formula & space group & system & theory & remark & E$_{surf}$ [J/m²] \\
\hline
(0001)-oriented trigonal CoNi$_3$Cu$_2$ surface & P$\bar{3}$m1 & 12.2 Å thick layer & EAM (force field) & - & 1.9 \\
(110)-oriented orthorhombic FeIrCo$_4$ surface & Pmmm & 4.1 Å thick layer & SevenNet-l3i5 (machine-learned potential) & not the ground state & 1.8 \\